| Compound | Space group | Case | Method | Result |
|---|---|---|---|---|
| orthorhombic Nd2GeP(010) slab | Cmcm | - | the study of adsorption in HSE06+D4 (starting from r2SCAN's structures) | ΔE_O* (HSE06+D4) -1.31 eV; ΔE_S* (HSE06+D4) -2.18 eV; HSE06-D4 adsorption energy of O relative to that of S 0.866 eV |
| monoclinic FeSi17N24 | Pm | - | HSE06 | calculated VBM–CBM gap 0.9 eV |
| monoclinic RuLaBa2O6 | C2/m | neutral vacant O site, O-rich | r2SCAN | defect formation enthalpy ΔH_f 4.0 eV |
| rhombohedral LuGaB2O6 | R-3 | - | HSE06 | magnetization M 0.0 μ_B/atom |